Ba2U3S8 (C2/m, #12) by r2SCAN+rVV10 → N_5d(E_F) of Ba in states/(eV·Ba atom) 0.019, N_6d(E_F) of U in states/(eV·U atom) 0.11, N_5f(E_F) of U in states/(eV·U atom) 1.11, N_3p(E_F) of S in states/(eV·S atom) 0.030
K6PtAs2 (R-3m, #166) by r2SCAN+rVV10 → volume 30.9 Å³ per atom
Rb3Sm2AcTe6 (C2/m, #12) by r2SCAN+rVV10 shifted to the HSE06 gap (remark: 4f levels left out) → computed absorption threshold measured from the band-gap energy 0.61 eV, direct absorption onset at α = 10 μm⁻¹ 2.90 eV, optical absorption coefficient for vertical transitions at a wavelength of 589 nm 0.00 per μm, ideal solar cell efficiency for a 0.5 μm thick absorber with direct absorption only 6.2 %
SmTbO2Se (P3m1) by DFT-HSE06 (remark: 4f levels left out) → computed energy gap 3.12 eV
TaNi6Al (P4/mmm) by DFT-r2SCAN → unscreened plasma frequency 2.27 eV, rms Fermi velocity ⟨v_F²⟩^(1/2) 4.27 ×10⁵ m/s, ρ_0λ product 44.4 ×10⁻¹⁶ Ω m², minimum plasma frequency 2.08 eV, maximum plasma frequency 2.35 eV, ρλ product along the best axis 41.2 ×10⁻¹⁶ Ω m²
Ti2AgAu (Pmma) by DFT-r2SCAN → absorptive part of the interband relative permittivity at 0.5 eV 14, absorptive part of the interband relative permittivity at 0.75 eV 23, absorptive part of the interband relative permittivity at 1 eV 39, absorptive part of the interband relative permittivity at 1.25 eV 29, absorptive part of the interband relative permittivity at 1.5 eV 30, absorptive part of the interband relative permittivity at 2 eV 28
TiFeCo2Ir2Al2 (P-4m2) by DFT-r2SCAN → L* (CIELAB colour) 79, CIELAB a* -2, CIE b* -1, chroma (C*_ab) 2
Ca4Sb2Te (I-42d, #122) by r2SCAN+rVV10 → Te 5p electron count per atom (filled states) 5.3, band center ε_5p − E_VBM of occupied Te states -2.93 eV
LiRaBS3 (P21/c) by DFT-r2SCAN → electric field gradient V_zz at Li -0.042 ×10²¹ V/m², η_Q(Li) 0.31, absolute value of the nuclear quadrupole coupling constant of lithium 0.041 MHz, highest-frequency Li NQR line 0.021 MHz, electric field gradient V_zz at Ra 4.91 ×10²¹ V/m², η_Q(Ra) 0.78
FePtO2 (R-3m, #166) by r2SCAN+U → Fe 3d electron count per atom (filled states) 5.7, band center ε_3d − E_F of occupied Fe states -7.36 eV, Pt 5d electron count per atom (filled states) 8.6, band center ε_5d − E_F of occupied Pt states -2.73 eV, O 2p electron count per atom (filled states) 5.1, band center ε_2p − E_F of occupied O states -5.50 eV
NaLiHgTe2 (C2/m, #12) by r2SCAN+rVV10 → effective mass of electrons 0.24 m_e
Ni5AsSe2 (I4/mmm) by r2SCAN+rVV10 → absorptive part of the interband relative permittivity at 0.5 eV 21, absorptive part of the interband relative permittivity at 0.75 eV 25, absorptive part of the interband relative permittivity at 1 eV 27, absorptive part of the interband relative permittivity at 1.25 eV 29, absorptive part of the interband relative permittivity at 1.5 eV 31, absorptive part of the interband relative permittivity at 2 eV 19
Lu2Pd2Pb (P4/mbm, #127) by DFT-r2SCAN → reflectivity for light of wavelength 450 nm 55 %, reflectivity for light of wavelength 550 nm 56 %, reflectivity for light of wavelength 633 nm 55 %, reflectivity for light of wavelength 650 nm 56 %
Li3CeY2Te6 (C2/m, #12) by r2SCAN+rVV10 → magnitude of m_s(Ce) with SOC 1.03 Bohr magnetons, total spin moment (SOC included) 0.99 μB per formula unit
Sc3Al2Ge4 (C2/m) by DFT-r2SCAN → C46 10.3 GPa
La4RhSn (P2_1/m, #11) by DFT-r2SCAN → Bader partial charge averaged over La sites 0.98 e, Bader partial charge averaged over Rh sites -2.04 e, Bader partial charge averaged over Sn sites -1.88 e
CaGdNi2P2 (P63/mmc) by DFT-r2SCAN → mean atoms-in-molecules (AIM) basin volume for Ca 13.2 Å3, mean atoms-in-molecules (AIM) basin volume for Gd 16.4 Å3, mean atoms-in-molecules (AIM) basin volume for Ni 15.6 Å3, mean atoms-in-molecules (AIM) basin volume for P 22.1 Å3
K2C4O2S2·2H2O (P2_1/c, #14) by r2SCAN+rVV10 → effective hole mass along a direction tilted 3° from the c axis 0.37 m_e, hole effective mass along [010] 2.4 m_e, hole mass 3° off the bc-plane normal 6.6 m_e
Li2PbNpBr8 (P-1, #2) by r2SCAN+rVV10 → m_e* at 15° from [1−10] 10 m_e, m_e* at 18° from [11−1] 20 m_e
Sc4Mo2Zn3C3 (C2/c, #15) by DFT-r2SCAN → ΔH_f -0.46 eV/atom
Ba2AgTeO6 (Fm-3m) by DFT-r2SCAN → reflectance dip wavelength 550 nm, minimum reflectance of the dip 1 %
L12 TiRh3 by DFT-r2SCAN → Ti 3d electron count per atom (filled states) 2.7, band center ε_3d − E_F of occupied Ti states -2.37 eV, Rh 4d electron count per atom (filled states) 8.2, band center ε_4d − E_F of occupied Rh states -2.83 eV
Ca2AuBi (P4/mmm, #123) by r2SCAN+rVV10 → ΔH_f -0.85 eV/atom
Zn2V4O9 (P-1) by r2SCAN+U → Curie temperature 140 K, MFA critical temperature T_c 450 K, θ_CW 346 K, energy span of the magnon dispersion 320 meV
Li2Ti6O13 (C2/m, #12) by DFT-r2SCAN → hole effective mass along [010] 7.5 m_e, effective hole mass along a direction tilted 3° from the c axis 9.4 m_e, hole mass 3° off the bc-plane normal 39 m_e
Mo3AlB4 (Pmmm, #47) by DFT-r2SCAN → L* (CIELAB colour) 79, CIELAB a* 0.00, CIE b* 0.00, chroma (C*_ab) 0.00
Ti4In3Al (P4/mmm) by DFT-r2SCAN → N(E_F) 0.62 per eV per atom
BiCu2O4 (I4_1/a, #88) by DFT-r2SCAN → bulk modulus B 157 GPa
Ti6CN5 (C2/m) by DFT-r2SCAN → C46 16.5 GPa
As5Te7At (Cm, #8) by r2SCAN+rVV10 → d_NN(As–Te) 2.64 Å, d_NN(As–At) 3.05 Å
CrSnSbO6 (P4_2nm, #102) by r2SCAN+U shifted to the HSE06 gap → ordinary refractive index at 589 nm 2.00, index of refraction along c at a wavelength of 589 nm 2.12
YMnO3 (P63cm) by r2SCAN+U → Bader partial charge averaged over Y sites 2.24 e, Bader partial charge averaged over Mn sites 1.79 e, Bader partial charge averaged over O sites -1.35 e